Calculated properties

| formula | symmetry | system | functional | remark | result |
|---|---|---|---|---|---|
| bare Mo(110) | - | band of the Al-C stretch of CH3 bonded to Al (one mode per cell) at the reacting site after the step AlMe3 → AlMe2* + Me*, 1.1 nm² cell | DFT (PBEsol) | the product may have lower forms | mean internuclear distance r of the bonds taking part in the stretch 1.967 Å |
| disilicon dinitride oxide (Si2N2O) | Cmc21, No. 36 | F_O-P_Si, lowest-energy configuration for each charge state | DFT (r2SCAN) | not checked against measurements | ε(0/2-) − Ev 4.53 eV; dε(0/-2)/dP, referenced to the VBM 37 meV/GPa; linear pressure coefficient of E_CBM − ε(0/-2) 30 meV/GPa |
| rhombohedral perovskite LAO | - | Mn_Al, N↑ − N↓ equivalent to 3 μB at q = +1 and 4 μB at q = 0 | hybrid DFT (HSE06) | such energies were too low in their lab check | vertical photoluminescence energy for electron capture at charge +1 1.47 eV; vertical defect-to-conduction-band transition energy, initial charge 0 4.25 eV; vertical photoluminescence energy for hole capture at charge 0 1.21 eV; vertical absorption energy for exciting a valence band electron to the defect at charge +1 3.99 eV |
| SiHCl3 adsorbed on Si-terminated TaSi2(10-12) precovered with 3.9 N(CH3)2 per nm² | - | 1.53 nm² cell | optB88-vdW//rev-vdW-DF2 | the same calculation in rev-vdW-DF2 missed its lab check on clean surfaces; an adsorbed state may be short-lived | change in E_ads with respect to the pristine surface (positive = less strongly bound) 0.03 eV |
| a-InGaO (In:Ga = 1:2) | - | O atom (bonded to 2 In and 1 Ga; 3.61 Å from the defect) at interstitial H (charge -1; as a hydroxyl; nearest metals In at 2.5 Å, In at 2.5 Å, Ga at 2.5 Å, Ga at 2.6 Å and In at 2.6 Å) | HSE06 on r2SCAN geometries | such values missed their lab check; a learned potential made the glass; metals trap two of the electrons, and in HSE06 such forms are almost never as stable as charge +1 | oxygen-17 quadrupolar coupling C_Q 5.60 MHz |
| first-order saddle point for water cleavage of the Ta-O bond of TaO(OH)2-OTaO(OH)2 (a cluster model of Ta2O5) in the aqueous phase | - | no further explicit waters, etchant at 1 mol/L, hydrolysis; at this point: Ta-O breaks | ωB97M-V/SMD//B3LYP-D4 | - | WBI of the Ta–O bond to the leaving group 0.05; IAO charge on the central Ta atom 1.99 e; partial charge on the leaving oxygen from intrinsic atomic orbital analysis -0.79 e |
| monoclinic (P21/c) Hf0.5Zr0.5O2 with Sc on 12.5% of the cation sites and Mo on 6.25% of the cation sites | - | stress-free, one quasi-random Hf13Zr13Sc4Mo2O64 cell | DFT (PBEsol) | not checked against measurements | shortest pseudocubic lattice parameter 5.091 Å; middle pseudocubic lattice parameter 5.177 Å; longest pseudocubic lattice parameter 5.258 Å |
| a-InZnO (In:Zn = 1:2) | - | Zn atom (neighbours O at 1.94, 1.95, 2.01, 2.35 and 2.41 Å; nearest metal Zn at 3.00 Å; 2.47 Å from the defect) at interstitial H (charge +1; as a hydroxyl; nearest metals Zn at 2.4 Å, Zn at 2.5 Å, Zn at 2.5 Å, In at 2.6 Å and Zn at 2.6 Å) | HSE06 ΔSCF on r2SCAN geometries | not checked against measurements; a learned potential made the glass; without the cell's charged background, about 0.2 eV higher per unit of positive charge | ΔEB(Zn 2p) with respect to the pristine-film Zn average 0.08 eV |